Calculated properties

crystal & symmetry & theory & result \\
\hline
AuAlSe₂ & Ibam, orthorhombic & r2SCAN+rVV10 & electron affinity EEA of the free-standing monolayer 2.88 eV; monolayer thickness between outermost atomic centers 2.83 angstrom; bulk interlayer spacing 4.70 angstrom; minimum interlayer atom–atom distance 3.57 angstrom \\
SnSb₂Te₄ & R3̄m, rhombohedral & r2SCAN+rVV10 & electron affinity EEA of the free-standing monolayer 4.17 eV; monolayer thickness between outermost atomic centers 11.07 angstrom; lattice strain on going from bulk to free-standing monolayer -0.4 %; bulk interlayer spacing 13.97 angstrom; minimum interlayer atom–atom distance 3.86 angstrom \\